DFT results

freestanding (010)-oriented HfO2 thin film 2 cation layers thick, cut from the ferroelectric orthorhombic Pca2_1 phase, polar axis along c, 2 O per surface replaced by 2 F each, per 26 Å² cell / r2SCAN+rVV10 (remark: not checked against measurements; it may have no barrier to the lower form; only metastable) / deviation of the cation interplanar spacing d_1,2 from its bulk value (planes indexed from the surface, averaged over the two film surfaces) 0.5 %